Calculated properties

crystal, space group, system, functional, result
Pd₇ZnAs₂Te₂, C2/m, "substitutional platinum on the palladium site (6-fold site), 1 in every 28 substituted", r2SCAN, density of states N(E) averaged over approximately EF ± 0.4 eV 0.414 states/eV per atom
CuNi2In, Cmcm, -, PBEsol, density of states N(E) averaged over approximately EF ± 0.4 eV 0.567 states/eV per atom; mixing enthalpy with respect to P63/mmc Cu₃In and P63/mmc Ni₃In -24.98 meV per atom
La₂Zn₂In₃, P2₁/m, -, vdW-DF2, density of states N(E) averaged over approximately EF ± 0.4 eV 0.534 states/eV per atom
Ti₂MoCu, P4/mmm, "substitutional magnesium on the titanium site, 1 in every 16 substituted", r2SCAN+rVV10, density of states N(E) averaged over approximately EF ± 0.4 eV 0.903 states/eV per atom